Rb2(NO2)Br in #38 by derived from HSE06+D3, and from the study of self-trapping (r²SCAN, with the carrier's self-interaction removed), with any spin-orbit correction => calculated energy gap, corrected for any spin-orbit coupling, minus the depth of the self-trapped hole (STH) state measured from the VBM 1.32 eV
Co3Ni2Pd in #12 by DFT-r2SCAN => shear elastic modulus 91 GPa, Young's modulus E 237 GPa
Sr3Ca2As3(11-20) surface in #193 by r²SCAN+rVV10 => E_surf 0.81 J m-2
BiHf7O16 in #1 by DFT-r2SCAN => enthalpy of formation -3.41 eV atom⁻¹